Calculations on a sheet of Al2Te5 in C2/m (3 layers) with vdW-DF3-opt1 yield a CBM depth below vacuum of 3.93 eV.
Calculations on a (0 0 1)-oriented LuO₃V perovskite surface (10.3 Å film) with DFT-r2SCAN yield a net magnetization of 0.40 μB/atom.
Calculations on a (1 1 0) slab of zirconium rhodium arsenide (ZrRhAs) in F4̄3m, cubic (10.7 Å film) with DFT-r2SCAN yield a surface energy σ of 1.80 J/m².
With HSEsol, we obtain for Ge₄S₂SnTe₃ in Cm, monoclinic a calculated largest energy gap near the Fermi level of 0.611 eV and a calculated HOMO-LUMO gap of 0.611 eV.
With PET-MAD-S 1.6 (machine-learned potential), we obtain for Ti2PdCu2 in P4/nmm a wavenumber of the lowest-lying optical phonon at the Brillouin zone centre (negative if imaginary) of 68.14 cm^-1.
With r²SCAN+SOC, we obtain for a (112̄0)-oriented platinum monoboride surface in P3̄m1, trigonal (7.7 Å film) a vacuum work function of 5.23 eV.
Calculations on CaMgP₂Se₅Te in P1, triclinic with MACE-MPA-0+D3(BJ) (machine-learned potential) yield a GH of 12.98 GPa, a Hill Young's modulus EH of 33.33 GPa, an ω_max(Γ) of the simulation cell of 456.2 cm^-1, an alloy formation enthalpy from the R3 parent compounds CaMgP₂Se₆ and CaMgP₂Te₆ of 1.779 meV atom⁻¹ and a Hill-averaged Poisson ratio of 0.284.
Calculations on rhenium on the ruthenium site in calcium ruthenium oxide (Ca₂Ru₂O₇) in Fd3̄m, cubic (1 in 8) with DFT-r2SCAN (remark: doubtful: two programs disagree under PBEsol) yield a near-Fermi-level density of states (DOS, window half-width ≈ 0.4 eV) of 0.277 states/eV per atom, a net spin magnetization integrated over the cell of 2.994 Bohr magnetons and a largest atomic spin magnetic moment of 1.486 Bohr magnetons.